Computed values

r2SCAN+D3(BJ) gives SnWMoS6 in Cm (remark: doubtful) a m_h* (harmonic average over directions) of 1.276 mₑ. r2SCAN meta-GGA gives the (0 1 0) In₅NP₂As₂ surface in Cm, #8 (thickness t = 6.1 Å) a surface energy of 0.69 J/m^2.